Task: estimate the rev-vdW-DF2 result for an adsorbed CHC layer on the Si-terminated (210) surface of HfSi (lattice constants b < c < a) (1.07 nm² cell).
Answer: work function at a coverage of 0.9 per nm² 4.40 eV, Δq_Bader per adsorbate (mean, negative for electron gain) at 0.9 nm⁻² -2.01 e, work function at a coverage of 1.9 per nm² 4.38 eV, Δq_Bader per adsorbate (mean, negative for electron gain) at 1.9 nm⁻² -2.00 e, work function at a coverage of 2.8 per nm² 4.45 eV and Δq_Bader per adsorbate (mean, negative for electron gain) at 2.8 nm⁻² -2.01 e

Task: estimate the RPBE on rescaled r²SCAN geometries result for a free-standing wire, 0.79 nm across and running along [100], of Mo3Al intermetallic in #223 (16 atoms per repeat, as Al4Mo12) (remark: this method missed its lab check on elements' work functions).
Answer: work function Φ 4.00 eV

Q: What does rev-vdW-DF2 give for the (110) facet of CoAl, Al/Co-terminated, with adsorbed N(CH3)2 (0.91 nm² cell) (remark: the surface itself rearranges; at best metastable in rev-vdW-DF2; a forced packing, past saturation; lies above a mixture of thinner and denser layers in rev-vdW-DF2)?
A: The work function at a coverage of 7.7 per nm² is 3.31 eV and the Δq_Bader per adsorbate (mean, negative for electron gain) at 7.7 nm⁻² is -0.71 e.

Task: estimate the rev-vdW-DF2 result for atomic Al on the Al/Sc-terminated Al3Sc(111) surface (1.16 nm² cell).
Answer: work function at a coverage of 0.9 per nm² 4.37 eV, Δq_Bader per adsorbate (mean, negative for electron gain) at 0.9 nm⁻² 0.05 e, work function at a coverage of 13.8 per nm² 4.29 eV, Δq_Bader per adsorbate (mean, negative for electron gain) at 13.8 nm⁻² -0.06 e and work function at a coverage of 16.4 per nm² 4.20 eV